Computed values

| Crystal | Symmetry | Functional | ΔH$_{f}$ [eV atom⁻¹] |
|---|---|---|---|
| rhombohedral TiGaF$_{6}$ | R-3, rhombohedral | OFR2 | -2.95 |
| tetragonal Pb$_{3}$Zn$_{2}$S$_{5}$ | I-4m2, tetragonal | r2SCAN | -0.56 |